RPBE run on cluster of 5 Mg atoms on Rh(111), lowest-energy geometry found, no chemical reaction with the support (remark: the same calculation in r2SCAN+rVV10 missed its lab check; the program warned about an electronic state) finished: binding energy per atom relative to isolated adatoms (positive = bound) = 0.00 eV, E_detach (one atom to an isolated adatom) = 0.01 eV, energy per atom above the bulk-metal reference = -0.74 eV, E_bind per atom, free-atom reference (positive = stable) = 2.07 eV, energy required to break up into separate 3- and 2-atom clusters on the surface = -0.04 eV
LAK on r²SCAN geometries run on amorphous In-Ga-Zn oxide (In:Ga:Zn = 3:2:1), O atom (bonded to 4 In; 3.77 Å from the defect) at interstitial H (charge -1; as a hydroxyl; nearest metals In at 2.5 Å, In at 2.6 Å, Ga at 2.6 Å, In at 2.6 Å and In at 2.8 Å) (remark: such values missed their lab check; a learned potential made the glass; it may ionize in a larger cell; metals trap two of the electrons, and in HSE06 such forms are almost never as stable as charge +1) finished: C_Q(¹⁷O) = 1.59 MHz
DFT-r2SCAN run on ScAl (Pm3̄m), vacancy-mediated migration of In, Al-site species + V_Al pair, chemical-potential range cut off by elemental precipitation or spontaneous vacancies, stability against other compounds not imposed (remark: this method missed its lab check; an upper bound; diffusion in real samples may be far faster) finished: activation energy for diffusion including vacancy formation in the scandium-rich limit = 3.12 eV, activation energy for diffusion including vacancy formation in the aluminum-rich limit = 4.11 eV
DFT-HSE06 run on 4H-SiC, W substitutional on C, 4H, C(h) site, q = +2, W off-site in an interstitial-vacancy-like geometry (remark: from a small supercell, whose images affect the defect strongly) finished: interatomic distance between W and the closest of the silicon atoms neighboring it or its unrelaxed position = 2.20 Å, k_stretch(W–Si) for the Si closest to W among those adjacent to it or to its initial site = 22.1 eV/Å², W–C distance for the 2 nearest C atoms among the neighbors of W and of its initial site = 2.22 Å, spring constant for stretching between tungsten and each of the 2 closest carbon atoms adjacent to it or to its initial position = 10.9 eV/Å², distance r(W–Si) for the 2nd to 3rd nearest of the Si atoms adjacent to W or to its site before relaxation = 2.31 Å, spring constant for stretching between tungsten and each of the 2nd through 3rd closest silicon atoms adjacent to it or to its initial position = 14.3 eV/Å²
r²SCAN+rVV10//rev-vdW-DF2 run on adlayer of NH on aluminum-terminated ZrAl₃(110) with the D0₂₃ structure, simulation cell of 1.47 nm² in the surface plane (remark: not checked against measurements) finished: average formation energy per adsorbate at a coverage of 0.7 nm⁻², relative to gas-phase NH₃ and H₂ = -1.08 eV, average formation energy per adsorbate at a coverage of 2.0 nm⁻², relative to gas-phase NH₃ and H₂ = -1.09 eV, average formation energy per adsorbate at a coverage of 4.1 nm⁻², relative to gas-phase NH₃ and H₂ = -1.06 eV, average formation energy per adsorbate at a coverage of 6.1 nm⁻², relative to gas-phase NH₃ and H₂ = -1.02 eV, average formation energy per adsorbate at a coverage of 8.2 nm⁻², relative to gas-phase NH₃ and H₂ = -0.99 eV, average formation energy per adsorbate at a coverage of 10.2 nm⁻², relative to gas-phase NH₃ and H₂ = -0.94 eV
RPBE//rev-vdW-DF2 run on Si₃H₈* → SiH₃SiH₂* + SiH₃* step on Si-terminated tetragonal-phase MoSi₂(112) at a CO pre-coverage of 9.7 nm⁻², simulation cell of 1.24 nm² in the surface plane (remark: the surface itself rearranges; the layer rearranges into a lower form than its reference; the layer has a lower arrangement that the search missed; counts from the reactant's rearranged layer; may include a further rebuilding of the surface; only an estimate, as no saddle converged; the reactant is unbound in this method, so this means little) finished: forward barrier E_a,fwd, referenced to the adsorbed reactant = 2.71 eV
HISS run on an O vacancy near the interface of HfO2 on GaAs(110), 0.8 Å into the amorphous HfO2 from interface 1, the upper (110) face of GaAs against HfO2, at a site bonded to 1 Ga + 2 Hf (remark: one site in one model; one charge is only metastable; a lower structure may be missing; the same calculation in HSE06 missed its lab check) finished: thermodynamic charge-state transition energy (+2/+1) from the valence band top of GaAs = -0.03 eV, thermodynamic charge-state transition energy (+2/0) from the valence band top of GaAs = -0.08 eV
DFT-r2SCAN run on 2H-WSe2 (P63/mmc), Cl on Se's site next to Ta on W's site, 2H polytype, at the measured lattice, charge 0 (remark: such values missed their lab check, which had only other elements) finished: initial-state chemical shift of the W 4f binding energy with respect to the defect-free host, averaged over 2 atoms located 2.6 Å from the center of the defect = 0.20 eV, Se 3d E_B(defective) − E_B(pristine) in the initial-state picture for an atom 2.6 Å from the defect centre = -0.17 eV, initial-state chemical shift of the Se 3d binding energy with respect to the defect-free host, averaged over 2 atoms located 2.7 Å from the center of the defect = -0.25 eV, W 4f E_B(defective) − E_B(pristine) in the initial-state picture for an atom 3.5 Å from the defect centre = -0.07 eV, average initial-state Se 3d core-level shift (CLS, binding-energy scale) from pristine bulk for 2 atoms in the shell 3.5 Å from the defect center, lower in value of the shell's 2 environments = -0.22 eV, mean Se 3d BE shift vs. defect-free bulk in the initial-state approximation (2 atoms 3.5 Å from the defect centre, higher-valued of 2 groups at this distance) = 0.03 eV
BEEF-vdW on rev-vdW-DF2 geometries run on clean TiN(100), ordered monolayer of the phosphonic acid C11H23O3P (R-PO(OH)2 → RPO3H* + ½ H2, R = undec-10-enyl), surface density 3.74 molecules per nm², 1 in each cell (remark: this kind of calculation missed its lab check; such changes were mostly too negative) finished: ΔWF upon coating = 0.79 eV
DFT-r2SCAN run on Ge (Fd3̄m), Pb replacing Ge at the 90° Lomer dislocation, Burgers vector 1/2⟨110⟩, line along ⟨110⟩, glide plane (001), core structure: 5/7 ring, one defect per 16.1 Å of line (remark: the crystal between the cell's cores is strongly sheared) finished: nearest-neighbor distance of Pb in bulk, q = 0 = 2.64 Å, net charge on the lead atom from Löwdin population analysis, for the bulk defect with total charge 0 = 0.17 e, ΔV_rel (bulk, q = 0) = 15.2 Å^3
PBEsol on rescaled r²SCAN geometries (VASP) run on Ag (Fm-3m), Be on Ag's site at the coherent twin boundary on (111) (remark: not checked against measurements) finished: E_seg at the site nearest the fault plane, negative for binding = -0.018 eV
HSE06 on r²SCAN geometries run on amorphous In-Ga-O with In:Ga = 3:1, O atom (bonded to 2 In and 1 Ga; 3.06 Å from the defect) at interstitial H (charge +1; as a hydroxyl; nearest metals Ga at 2.2 Å, In at 2.6 Å, In at 3.0 Å, Ga at 3.1 Å and In at 3.2 Å) (remark: such values missed their lab check; a learned potential made the glass) finished: C_Q(¹⁷O) = 5.62 MHz